Relaxed structures from a DFT study of interstitial H in amorphous In-Ga-Sn-Zn oxide (In:Ga:Sn:Zn = 2:1:1:2)

They can include metastable forms and reference structures, such as a clean host or a free molecule. Learned potentials proposed many of the starting structures, and made any amorphous part.

A periodic cell (Ga10HIn20O85Sn10Zn20, charge +1), relaxed in r2SCAN:
146
Lattice="12.0688 0 0 0 12.0688 0 0 0 12.0688" pbc="T T T"
O 3.605 8.897 0.011
O 4.72 1.685 0.273
Zn 6.985 5.016 0.322
In 1.006 11.935 0.267
O 2.241 4.18 0.697
O 5.501 11.09 0.68
O 9.537 1.968 0.827
O 5.268 4.115 0.83
Ga 0.655 8.096 0.81
O 7.574 8.88 0.826
O 0.424 1.88 0.87
O 10.859 11.698 0.882
O 0.997 9.897 0.995
O 8.839 4.583 1.231
Zn 5.936 7.774 1.275
O 3.969 6.448 1.408
O 2.957 11.667 1.414
O 11.911 6.778 1.849
O 9.933 9.064 1.831
Sn 3.067 9.596 1.851
Zn 1.628 2.91 2.005
In 10.772 5.039 2.016
Sn 10.911 1.245 2.156
In 1.961 5.896 2.222
O 6.668 6.089 2.197
In 5.197 1.954 2.262
Ga 4.976 5.211 2.446
O 1.966 8.007 2.422
Zn 11.556 10.474 2.37
Ga 8.24 9.325 2.542
Zn 8.556 3.184 2.555
O 4.97 8.994 2.603
Zn 5.622 10.879 2.629
O 0.444 0.124 2.823
O 7.23 1.848 2.836
O 7.543 10.955 2.881
O 0.628 4.358 2.955
O 3.025 2.208 3.068
O 10.563 3.053 3.109
Zn 10.864 7.867 3.122
O 5.333 3.667 3.466
In 2.407 0.215 3.566
O 4.773 0.276 3.56
O 9.846 6.304 3.58
Ga 7.993 0.442 3.734
O 9.822 0.444 3.731
O 3.38 5.162 3.679
O 2.661 10.223 3.748
O 7.638 8.278 3.912
Sn 7.798 6.224 3.972
O 11.664 9.379 4.007
O 8.151 4.187 4.297
Ga 3.629 3.357 4.437
Ga 11.942 3.559 4.46
In 1.576 8.64 4.576
O 0.946 6.622 4.674
In 5.373 8.445 4.72
O 5.925 6.383 4.793
Zn 6.589 3.01 4.871
O 0.277 1.899 5.064
O 7.085 0.573 5.344
Zn 11.216 6.365 5.335
Ga 5.122 0.331 5.437
O 3.461 7.788 5.38
Zn 10.606 1.067 5.473
O 5.519 10.391 5.501
O 4.791 2.351 5.578
O 2.086 3.67 5.565
In 2.619 5.801 5.633
O 2.674 0.424 5.657
O 10.953 4.512 5.705
Zn 10.845 9.981 5.694
O 8.41 6.206 6.029
Zn 7.355 10.707 5.987
Sn 8.989 4.155 6.273
O 8.993 9.85 6.298
O 9.265 2.163 6.364
O 10.974 7.95 6.4
O 11.425 11.663 6.409
Sn 1.596 1.893 6.662
O 6.884 3.903 6.671
Zn 8.918 7.951 6.657
O 1.536 9.236 6.699
In 6.122 5.875 6.862
Zn 2.433 10.968 6.878
O 4.091 5.132 7.148
O 4.903 0.495 7.314
O 5.597 7.88 7.317
In 3.506 8.062 7.512
O 1.815 6.643 7.645
Zn 8.322 1.094 7.701
In 5.118 2.656 7.728
O 11.992 2.027 7.883
Sn 0.231 8.153 7.935
O 7.366 11.311 7.946
O 1.647 0.159 8.136
O 2.913 2.652 8.067
O 3.75 10.133 8.211
O 9.446 4.504 8.273
Sn 11.674 12.059 8.368
O 8.308 8.202 8.543
O 11.168 9.907 8.505
In 2.561 4.769 8.625
Sn 5.487 11.15 8.586
O 7.055 2.171 8.661
Zn 11.033 3.465 8.723
In 9.02 10.156 8.675
O 7.05 5.847 8.834
O 9.709 0.189 8.886
O 11.086 6.914 9.01
Zn 7.627 4.022 9.102
Zn 9.137 6.486 9.088
In 6.256 7.72 9.41
Zn 2.844 1.028 9.471
O 0.633 4.501 9.556
O 3.975 7.762 9.641
O 1.183 8.752 9.646
O 5 3.147 9.929
O 6.103 9.761 9.952
O 4.914 0.29 10.09
In 2.97 9.611 10.176
Zn 11.691 9.755 10.44
O 10.614 2.54 10.507
O 3.412 5.183 10.488
O 11.871 11.752 10.466
In 6.46 1.851 10.688
In 12.047 6.265 10.691
O 2.349 2.238 10.889
O 9.174 10.064 10.909
O 2.613 11.526 10.905
O 7.789 3.675 11.059
O 7.793 0.405 11.228
In 9.889 0.47 11.159
O 8.866 6.969 11.19
In 0.541 3.205 11.274
H 7.908 6.929 11.354
Sn 3.763 6.876 11.498
O 5.901 6.88 11.504
Sn 3.82 3.498 11.563
O 11.282 8.23 11.61
In 7.131 10.556 11.613
Ga 9.526 3.51 11.796
O 1.651 6.889 11.839
Ga 4.145 12.009 11.93
O 11.181 4.707 11.966
Ga 9.458 8.572 12.046

A periodic cell (Ga10HIn20O85Sn10Zn20, charge +1), relaxed in HSE06:
146
Lattice="12.0688 0 0 0 12.0688 0 0 0 12.0688" pbc="T T T"
O 3.587 8.893 0.022
O 4.707 1.689 0.292
Zn 6.987 5.004 0.301
In 1.004 11.924 0.271
O 2.253 4.177 0.705
O 5.51 11.105 0.673
O 9.547 1.945 0.806
O 5.271 4.129 0.799
Ga 0.664 8.09 0.798
O 7.569 8.899 0.813
O 0.435 1.871 0.867
O 10.88 11.699 0.878
O 0.997 9.891 1.005
O 8.836 4.565 1.208
Zn 5.944 7.77 1.276
O 3.949 6.436 1.4
O 2.959 11.647 1.424
O 11.919 6.772 1.837
O 9.929 9.072 1.822
Sn 3.053 9.589 1.853
Zn 1.634 2.912 2.01
In 10.76 5.054 1.987
Sn 10.915 1.243 2.137
In 1.96 5.894 2.247
O 6.652 6.083 2.221
In 5.192 1.921 2.276
Ga 4.965 5.194 2.413
O 1.965 7.999 2.42
Zn 11.58 10.482 2.39
Ga 8.239 9.331 2.522
Zn 8.547 3.192 2.562
O 4.952 8.995 2.597
Zn 5.631 10.869 2.618
O 0.444 0.142 2.831
O 7.223 1.849 2.844
O 0.614 4.362 2.949
O 7.553 10.96 2.869
O 3.02 2.184 3.078
O 10.554 3.061 3.061
Zn 10.861 7.869 3.095
O 5.307 3.65 3.436
O 9.837 6.308 3.549
In 2.401 0.202 3.583
O 4.783 0.262 3.575
Ga 8.002 0.443 3.72
O 9.826 0.475 3.711
O 3.385 5.156 3.682
O 2.641 10.213 3.742
O 7.635 8.278 3.878
Sn 7.801 6.242 3.979
O 11.669 9.363 4.015
O 8.143 4.21 4.294
Ga 3.627 3.335 4.438
Ga 11.876 3.565 4.421
In 1.58 8.632 4.587
O 0.969 6.618 4.685
In 5.352 8.436 4.693
O 5.952 6.412 4.833
Zn 6.567 3.093 4.868
O 0.254 1.947 5.073
O 7.132 0.512 5.345
Zn 11.236 6.367 5.34
Ga 5.2 0.308 5.427
O 3.464 7.787 5.398
Zn 10.6 1.081 5.474
O 5.54 10.357 5.477
O 4.827 2.341 5.576
O 2.136 3.662 5.588
In 2.636 5.796 5.637
O 2.601 0.438 5.665
O 10.924 4.521 5.679
Zn 10.862 9.973 5.714
O 8.439 6.212 6.016
Zn 7.367 10.659 5.994
Sn 8.98 4.173 6.276
O 9.01 9.829 6.317
O 9.25 2.187 6.36
O 11.003 7.939 6.42
O 11.403 11.675 6.418
Sn 1.578 1.911 6.655
O 6.894 3.94 6.678
Zn 8.949 7.936 6.689
O 1.535 9.237 6.699
In 6.111 5.888 6.889
Zn 2.423 10.978 6.899
O 4.081 5.157 7.16
O 4.906 0.458 7.289
O 5.581 7.87 7.368
In 3.505 8.059 7.528
Zn 8.31 1.09 7.687
In 5.093 2.61 7.728
O 1.82 6.654 7.659
O 11.993 2.025 7.877
Sn 0.248 8.156 7.946
O 7.356 11.289 7.952
O 2.907 2.651 8.061
O 1.626 0.159 8.154
O 3.754 10.129 8.229
O 9.448 4.506 8.267
Sn 11.666 12.062 8.367
O 11.167 9.911 8.499
O 7.025 2.167 8.635
In 2.573 4.773 8.636
O 8.316 8.207 8.564
Sn 5.484 11.141 8.593
Zn 11.037 3.465 8.729
In 9.025 10.157 8.672
O 7.051 5.859 8.846
O 9.708 0.187 8.881
O 11.106 6.921 9.027
Zn 7.62 4.022 9.082
Zn 9.143 6.497 9.119
In 6.25 7.723 9.425
Zn 2.807 1.032 9.483
O 0.65 4.499 9.567
O 1.192 8.787 9.633
O 3.964 7.768 9.663
O 4.989 3.123 9.933
O 6.106 9.761 9.955
O 4.92 0.282 10.089
In 2.974 9.612 10.189
Zn 11.693 9.758 10.428
O 10.629 2.539 10.509
O 3.426 5.181 10.493
O 11.864 11.759 10.462
In 6.46 1.843 10.666
In 12.056 6.253 10.691
O 2.347 2.257 10.892
O 9.171 10.076 10.906
O 2.616 11.526 10.923
O 7.794 3.654 11.037
O 7.796 0.409 11.213
In 9.892 0.462 11.155
O 8.86 6.986 11.213
In 0.542 3.204 11.282
H 7.904 6.968 11.369
Sn 3.758 6.875 11.502
O 5.89 6.888 11.506
Sn 3.821 3.497 11.563
O 11.287 8.236 11.609
In 7.128 10.567 11.601
Ga 9.523 3.488 11.787
O 1.649 6.898 11.81
Ga 4.144 12.015 11.941
O 11.181 4.704 11.956
Ga 9.469 8.593 12.041

A periodic cell (Ga10HIn20O85Sn10Zn20, charge +1), relaxed in r2SCAN:
146
Lattice="12.0688 0 0 0 12.0688 0 0 0 12.0688" pbc="T T T"
O 3.577 8.909 0.015
Zn 7.429 5.6 0.121
O 4.766 1.669 0.204
In 1.001 11.916 0.267
O 5.501 11.061 0.615
O 2.111 4.202 0.714
O 9.529 1.974 0.825
Ga 0.625 8.092 0.815
O 7.539 8.839 0.821
O 0.414 1.86 0.856
O 5.15 4.016 0.94
O 10.824 11.687 0.891
O 0.968 9.894 0.994
O 8.885 4.606 1.247
Zn 5.878 7.803 1.275
O 3.94 6.435 1.421
O 2.955 11.672 1.387
O 9.91 8.991 1.794
Sn 3.045 9.607 1.85
O 11.923 6.763 1.874
Zn 1.562 2.912 2.039
In 10.792 5.029 2.039
Sn 10.898 1.232 2.16
In 5.194 2.038 2.224
O 6.699 6.12 2.158
In 1.947 5.91 2.282
Ga 5.016 5.218 2.418
O 1.95 8.024 2.432
Zn 11.523 10.463 2.367
Zn 8.534 3.202 2.526
Ga 8.236 9.302 2.512
O 4.947 9.016 2.596
Zn 5.624 10.897 2.562
O 0.444 0.122 2.809
O 7.55 10.954 2.798
O 7.218 1.864 2.851
O 3.022 2.231 3.036
O 0.609 4.353 3.015
O 10.55 3.03 3.118
Zn 10.844 7.865 3.123
O 4.782 0.291 3.499
O 5.345 3.713 3.51
In 2.413 0.232 3.55
O 9.851 6.298 3.618
Ga 7.987 0.418 3.691
O 9.815 0.428 3.735
O 3.364 5.163 3.698
O 2.645 10.241 3.743
O 7.634 8.284 3.91
Sn 7.79 6.227 3.964
O 11.632 9.384 4.015
O 8.169 4.19 4.285
Ga 3.628 3.365 4.428
Ga 11.895 3.53 4.488
In 1.562 8.658 4.58
O 0.94 6.633 4.669
In 5.366 8.437 4.699
Zn 6.614 2.974 4.817
O 5.909 6.377 4.766
O 0.242 1.88 5.098
O 7.111 0.525 5.314
Zn 11.217 6.354 5.333
Ga 5.155 0.283 5.372
O 3.453 7.798 5.383
Zn 10.566 1.05 5.492
O 4.79 2.29 5.509
O 5.534 10.377 5.463
O 2.643 0.416 5.648
O 2.093 3.637 5.585
In 2.599 5.802 5.635
O 10.935 4.505 5.738
Zn 10.809 9.939 5.725
O 8.347 6.168 6.048
Zn 7.364 10.678 5.998
Sn 8.963 4.152 6.274
O 9.262 2.165 6.438
O 10.972 7.923 6.423
O 8.962 9.766 6.369
O 11.361 11.639 6.428
O 6.856 3.85 6.627
Sn 1.598 1.88 6.671
Zn 8.927 7.859 6.721
O 1.52 9.247 6.696
In 6.068 5.841 6.844
Zn 2.437 10.965 6.87
O 4.047 5.098 7.118
O 4.934 0.451 7.253
O 5.616 7.863 7.328
In 3.533 8.06 7.514
In 5.159 2.591 7.601
O 1.825 6.65 7.648
Zn 8.317 1.086 7.774
O 12.007 2.021 7.914
Sn 0.25 8.155 7.946
O 7.376 11.3 7.956
O 1.632 0.145 8.134
O 2.988 2.613 8.078
O 3.749 10.139 8.208
O 9.433 4.56 8.289
Sn 11.658 12.034 8.378
O 11.134 9.881 8.517
In 2.558 4.756 8.626
O 8.294 8.054 8.602
Sn 5.489 11.149 8.588
O 7.007 2.187 8.701
Zn 11.022 3.473 8.704
In 8.985 10.082 8.683
O 9.7 0.162 8.92
O 6.599 5.616 8.904
O 11.157 6.881 9.014
Zn 7.707 4.042 9.11
Zn 9.263 6.514 9.33
Zn 2.845 1.016 9.462
O 0.639 4.476 9.549
In 6.264 7.639 9.457
O 3.938 7.753 9.644
O 1.156 8.786 9.66
H 5.396 4.234 9.875
O 6.102 9.739 9.925
O 4.921 0.377 10.033
O 5.043 3.325 10.001
In 2.954 9.607 10.168
O 10.6 2.54 10.493
O 3.39 5.162 10.52
Zn 11.614 9.721 10.468
O 11.861 11.729 10.481
In 12.064 6.235 10.722
In 6.508 1.875 10.761
O 2.377 2.258 10.884
O 9.149 9.916 10.88
O 2.626 11.54 10.88
O 7.803 3.7 11.063
O 7.81 0.364 11.218
In 9.898 0.485 11.162
O 8.796 6.752 11.25
In 0.522 3.177 11.26
Sn 3.725 6.888 11.51
O 5.822 6.902 11.519
O 11.255 8.169 11.616
In 7.155 10.502 11.59
Sn 3.726 3.523 11.699
Ga 9.531 3.523 11.803
O 1.645 6.904 11.845
Ga 4.155 12.007 11.899
O 11.197 4.679 11.977
Ga 9.368 8.368 12.002

A periodic cell (Ga10HIn20O85Sn10Zn20, charge +1), relaxed in HSE06:
146
Lattice="12.0688 0 0 0 12.0688 0 0 0 12.0688" pbc="T T T"
O 3.554 8.902 0.021
Zn 7.451 5.611 0.124
O 4.769 1.659 0.211
In 1 11.906 0.265
O 5.502 11.05 0.593
O 2.112 4.197 0.718
O 9.541 1.952 0.809
Ga 0.633 8.088 0.804
O 7.534 8.853 0.807
O 0.426 1.85 0.852
O 10.851 11.689 0.887
O 5.127 3.994 0.953
O 0.97 9.89 1.006
O 8.893 4.591 1.232
Zn 5.883 7.803 1.271
O 3.925 6.42 1.412
O 2.953 11.653 1.392
O 9.902 8.996 1.785
Sn 3.031 9.6 1.849
O 11.931 6.76 1.863
Zn 1.562 2.915 2.048
In 10.787 5.044 2.015
Sn 10.905 1.231 2.142
In 5.188 2.037 2.227
O 6.686 6.113 2.177
In 1.945 5.909 2.295
Ga 5.004 5.21 2.406
O 1.95 8.016 2.43
Zn 11.554 10.476 2.391
Zn 8.534 3.212 2.538
Ga 8.23 9.306 2.494
Zn 5.629 10.892 2.538
O 4.929 9.016 2.587
O 0.445 0.144 2.823
O 7.557 10.96 2.779
O 7.21 1.875 2.857
O 3.02 2.216 3.044
O 0.594 4.361 3.014
O 10.546 3.037 3.075
Zn 10.838 7.87 3.099
O 4.79 0.285 3.495
O 5.322 3.712 3.508
In 2.417 0.223 3.558
O 9.842 6.304 3.598
Ga 7.992 0.422 3.668
O 9.815 0.46 3.713
O 3.357 5.161 3.701
O 2.625 10.235 3.733
O 7.629 8.282 3.881
Sn 7.79 6.241 3.975
O 11.633 9.371 4.023
O 8.161 4.21 4.29
Ga 3.627 3.349 4.432
Ga 11.834 3.537 4.458
In 1.562 8.654 4.588
O 0.951 6.635 4.684
In 5.344 8.432 4.672
Zn 6.603 3.023 4.815
O 5.927 6.403 4.797
O 0.226 1.927 5.11
Ga 5.213 0.259 5.35
O 7.144 0.477 5.301
Zn 11.222 6.357 5.335
O 3.453 7.804 5.398
O 5.554 10.349 5.433
Zn 10.562 1.063 5.49
O 4.819 2.27 5.502
O 2.143 3.632 5.612
In 2.604 5.804 5.634
O 2.586 0.427 5.65
O 10.901 4.511 5.716
Zn 10.826 9.932 5.75
O 8.359 6.171 6.044
Zn 7.374 10.647 6.001
Sn 8.949 4.163 6.282
O 9.239 2.18 6.428
O 10.986 7.911 6.445
O 8.974 9.751 6.387
O 11.339 11.653 6.44
O 6.847 3.871 6.636
Sn 1.591 1.895 6.667
Zn 8.944 7.848 6.749
O 1.502 9.254 6.687
In 6.058 5.85 6.864
Zn 2.426 10.972 6.886
O 4.025 5.158 7.132
O 4.942 0.408 7.223
O 5.605 7.855 7.367
In 3.535 8.046 7.528
In 5.155 2.534 7.586
O 1.821 6.667 7.663
Zn 8.314 1.083 7.774
O 12.014 2.022 7.907
Sn 0.263 8.156 7.952
O 7.37 11.284 7.963
O 1.62 0.153 8.145
O 3.007 2.614 8.07
O 3.751 10.129 8.218
O 9.428 4.548 8.284
Sn 11.656 12.04 8.378
O 11.134 9.887 8.51
In 2.571 4.764 8.636
O 8.296 8.063 8.621
Sn 5.487 11.137 8.588
O 6.978 2.177 8.689
Zn 11.029 3.472 8.712
In 8.992 10.085 8.679
O 9.705 0.164 8.921
O 6.605 5.63 8.911
O 11.173 6.889 9.033
Zn 7.692 4.04 9.103
Zn 9.273 6.537 9.355
Zn 2.834 1.019 9.469
In 6.255 7.641 9.462
O 0.661 4.474 9.559
O 1.163 8.816 9.644
O 3.929 7.757 9.661
H 5.397 4.221 9.899
O 6.102 9.738 9.921
O 4.921 0.369 10.018
O 5.048 3.318 10.036
In 2.956 9.606 10.175
O 10.621 2.538 10.499
O 3.401 5.161 10.528
Zn 11.616 9.722 10.454
O 11.859 11.736 10.476
In 0.003 6.226 10.724
In 6.506 1.862 10.753
O 2.379 2.272 10.885
O 9.148 9.923 10.873
O 2.629 11.534 10.893
O 7.813 3.674 11.05
O 7.814 0.363 11.209
In 9.903 0.48 11.16
In 0.529 3.178 11.27
O 8.812 6.764 11.272
Sn 3.721 6.888 11.512
O 5.811 6.906 11.52
O 11.263 8.175 11.615
In 7.154 10.505 11.573
Sn 3.723 3.523 11.703
Ga 9.532 3.502 11.798
O 1.643 6.91 11.822
Ga 4.153 12.004 11.906
O 11.201 4.677 11.968
Ga 9.379 8.387 12.002

A periodic cell (Ga10HIn20O85Sn10Zn20, charge -1), relaxed in r2SCAN:
146
Lattice="12.0688 0 0 0 12.0688 0 0 0 12.0688" pbc="T T T"
O 3.57 8.918 0.05
In 0.956 11.857 0.328
O 5.477 4.294 0.445
O 4.049 1.807 0.556
H 6.701 1.94 0.555
O 2.298 4.225 0.705
O 0.443 1.841 0.805
O 9.542 1.944 0.792
Ga 0.607 8.027 0.827
O 5.592 11.441 0.775
O 7.491 8.96 0.862
O 10.81 11.676 0.887
O 0.933 9.819 1.041
O 8.912 4.564 1.261
Zn 5.914 7.807 1.27
O 3.981 6.408 1.424
O 2.941 11.546 1.466
O 9.876 8.998 1.822
Zn 1.718 2.849 1.888
O 11.919 6.733 1.903
Sn 3.011 9.544 1.901
In 5.546 1.771 2.023
In 10.816 4.977 2.096
Ga 5.169 5.107 2.1
Sn 10.92 1.233 2.159
O 6.729 6.17 2.184
In 2.029 5.836 2.304
Zn 11.468 10.444 2.385
O 1.971 7.942 2.479
Zn 8.6 3.184 2.562
O 4.945 9.026 2.598
Ga 8.224 9.372 2.551
O 0.46 0.066 2.741
Zn 5.612 10.882 2.698
O 0.663 4.311 2.94
O 7.552 11.013 2.912
O 10.594 2.987 3.132
O 5.265 3.567 3.138
Zn 10.845 7.851 3.114
O 7.344 1.898 3.191
O 2.75 2.173 3.264
In 2.403 0.175 3.586
O 4.814 0.351 3.554
O 9.851 6.308 3.623
O 9.896 0.324 3.753
O 3.398 5.133 3.809
O 2.626 10.182 3.809
Ga 8.076 0.392 3.932
O 7.609 8.332 3.923
Sn 7.803 6.288 3.985
O 11.632 9.357 4.026
Ga 3.651 3.344 4.313
O 8.131 4.263 4.261
Ga 0.155 3.556 4.562
In 1.538 8.604 4.632
Zn 6.534 3.124 4.73
O 0.946 6.591 4.73
In 5.324 8.42 4.696
O 5.954 6.411 4.854
O 0.331 1.798 5.05
Zn 11.198 6.335 5.349
Ga 5.115 0.355 5.45
O 3.45 7.779 5.434
O 7.11 0.419 5.498
Zn 10.661 1.054 5.476
O 4.812 2.433 5.511
O 5.442 10.365 5.46
O 1.921 3.701 5.615
O 10.99 4.46 5.646
O 2.774 0.378 5.685
In 2.64 5.777 5.692
Zn 10.79 9.946 5.715
O 8.441 6.206 6.038
Zn 7.255 10.547 6.067
Sn 9.016 4.13 6.194
O 9.239 2.123 6.253
O 10.994 7.93 6.423
O 8.955 9.794 6.352
O 11.464 11.607 6.391
O 6.885 3.913 6.624
Sn 1.623 1.839 6.66
Zn 8.961 7.892 6.781
O 1.553 9.225 6.758
In 6.146 5.898 6.911
Zn 2.476 10.946 6.9
O 4.11 5.099 7.195
O 4.939 0.555 7.344
O 5.59 7.887 7.405
Zn 8.259 1.044 7.589
In 3.504 8.081 7.565
In 5.163 2.718 7.713
O 1.813 6.64 7.69
O 11.997 1.982 7.855
O 2.952 2.636 7.992
Sn 0.225 8.141 7.982
O 7.312 11.253 7.986
O 1.659 0.14 8.15
O 9.492 4.459 8.164
O 3.764 10.192 8.274
Sn 11.681 12.008 8.355
O 11.135 9.882 8.51
O 7.101 2.174 8.642
In 2.524 4.709 8.634
O 8.277 8.219 8.617
Zn 11.039 3.436 8.675
In 8.988 10.175 8.727
Sn 5.468 11.247 8.707
O 9.716 0.182 8.797
O 7.049 5.85 8.87
Zn 7.733 4.023 8.985
O 11.026 6.932 9.037
Zn 9.064 6.541 9.34
Zn 2.872 1.057 9.471
O 0.573 4.525 9.51
In 6.261 7.764 9.492
O 3.907 7.831 9.666
O 1.126 8.797 9.698
O 5.042 3.116 9.913
O 6.035 9.823 10.062
O 4.874 0.393 10.2
In 2.918 9.66 10.22
O 3.414 5.223 10.44
O 10.645 2.531 10.483
Zn 11.54 9.702 10.488
O 11.835 11.706 10.469
O 2.333 2.461 10.643
In 6.627 1.997 10.742
In 11.998 6.244 10.701
O 7.875 0.328 10.944
O 7.971 3.802 10.928
O 9.17 9.932 10.925
O 2.563 11.588 10.954
In 9.928 0.509 11.126
In 0.531 3.195 11.23
O 8.708 6.78 11.299
Sn 3.848 3.545 11.519
Sn 3.713 6.894 11.498
O 5.793 7.016 11.491
O 11.218 8.139 11.647
In 7.138 10.628 11.665
Ga 9.583 3.539 11.811
O 1.628 6.888 11.823
Ga 4.073 0.047 12.009
O 11.236 4.675 11.998
Zn 7.282 5.455 12.002
Ga 9.32 8.374 12.023

A periodic cell (Ga10HIn20O85Sn10Zn20, charge -1), relaxed in HSE06:
146
Lattice="12.0688 0 0 0 12.0688 0 0 0 12.0688" pbc="T T T"
O 3.547 8.906 0.059
In 0.955 11.845 0.34
O 5.499 4.282 0.424
O 4.059 1.8 0.552
H 6.689 1.914 0.553
O 2.36 4.23 0.746
O 5.583 11.415 0.741
O 0.457 1.835 0.798
O 9.562 1.925 0.771
Ga 0.618 8.015 0.82
O 7.484 8.975 0.846
O 10.836 11.678 0.888
O 0.936 9.808 1.058
O 8.939 4.554 1.25
Zn 5.918 7.807 1.267
O 4 6.399 1.42
O 2.943 11.533 1.476
O 9.867 9.002 1.808
Zn 1.719 2.852 1.889
O 11.927 6.728 1.896
Sn 3 9.537 1.904
In 5.532 1.793 2.028
Sn 10.93 1.238 2.145
In 10.832 4.979 2.086
Ga 5.199 5.102 2.062
O 6.737 6.172 2.2
In 2.059 5.826 2.323
Zn 11.49 10.453 2.406
O 1.984 7.924 2.479
Ga 8.216 9.375 2.53
Zn 8.618 3.202 2.583
O 4.931 9.032 2.598
O 0.463 0.084 2.746
Zn 5.613 10.889 2.663
O 0.67 4.322 2.949
O 7.553 11.018 2.889
O 10.604 2.993 3.09
O 5.239 3.583 3.126
Zn 10.838 7.854 3.086
O 7.334 1.918 3.175
O 2.741 2.167 3.279
O 4.822 0.354 3.55
In 2.402 0.172 3.596
O 9.848 6.311 3.609
O 9.889 0.356 3.728
O 2.6 10.177 3.8
Ga 8.072 0.404 3.89
O 3.377 5.133 3.856
O 7.616 8.335 3.899
Sn 7.81 6.305 3.996
O 11.628 9.345 4.032
Ga 3.636 3.344 4.325
O 8.119 4.28 4.266
Ga 0.172 3.575 4.577
In 1.536 8.601 4.639
Zn 6.519 3.154 4.725
In 5.301 8.423 4.678
O 0.942 6.604 4.758
O 5.979 6.449 4.882
O 0.312 1.823 5.066
Zn 11.186 6.339 5.349
Ga 5.167 0.339 5.428
O 5.46 10.35 5.446
O 7.129 0.402 5.465
Zn 10.649 1.064 5.469
O 4.816 2.437 5.508
O 3.448 7.788 5.453
O 1.91 3.702 5.638
O 10.972 4.462 5.628
O 2.713 0.382 5.691
In 2.625 5.787 5.713
Zn 10.802 9.936 5.739
O 8.466 6.205 6.027
Zn 7.27 10.547 6.065
Sn 9.007 4.138 6.189
O 9.223 2.138 6.254
O 11.002 7.923 6.449
O 8.96 9.783 6.363
O 11.436 11.618 6.406
O 6.877 3.933 6.63
Sn 1.607 1.839 6.665
Zn 8.969 7.885 6.797
O 1.538 9.223 6.757
In 6.123 5.897 6.925
Zn 2.456 10.949 6.918
O 4.086 5.117 7.203
O 4.948 0.532 7.312
O 5.569 7.866 7.444
Zn 8.27 1.056 7.61
In 3.497 8.077 7.581
In 5.153 2.682 7.712
O 1.812 6.651 7.71
O 11.998 1.973 7.861
O 2.948 2.633 7.987
Sn 0.231 8.142 7.992
O 7.305 11.253 7.988
O 9.49 4.446 8.147
O 1.642 0.141 8.168
O 3.76 10.186 8.282
Sn 11.672 12.007 8.36
O 11.13 9.884 8.508
O 7.082 2.178 8.638
In 2.535 4.707 8.648
O 8.274 8.227 8.625
Zn 11.042 3.438 8.665
In 8.986 10.177 8.718
Sn 5.461 11.237 8.694
O 9.715 0.174 8.802
O 7.05 5.859 8.87
Zn 7.732 4.03 8.975
O 11.046 6.932 9.056
Zn 9.07 6.572 9.363
Zn 2.862 1.059 9.483
O 0.588 4.519 9.513
In 6.255 7.762 9.495
O 3.889 7.837 9.683
O 1.128 8.823 9.687
O 5.032 3.088 9.92
O 6.044 9.822 10.041
O 4.849 0.371 10.173
In 2.915 9.658 10.23
O 10.649 2.525 10.476
O 3.424 5.217 10.45
Zn 11.537 9.7 10.481
O 11.824 11.711 10.467
In 6.632 1.999 10.74
O 2.334 2.474 10.655
In 12.009 6.228 10.706
O 7.985 3.787 10.918
O 9.168 9.932 10.916
O 7.878 0.332 10.953
O 2.554 11.576 10.976
In 9.929 0.499 11.129
In 0.516 3.165 11.208
O 8.716 6.791 11.313
Sn 3.854 3.542 11.524
Sn 3.711 6.892 11.501
O 5.782 7.019 11.484
O 11.227 8.137 11.647
In 7.133 10.627 11.639
Ga 9.591 3.523 11.812
O 1.631 6.885 11.805
Ga 4.069 0.042 12.009
O 11.258 4.657 11.99
Zn 7.305 5.45 11.981
Ga 9.332 8.387 12.023
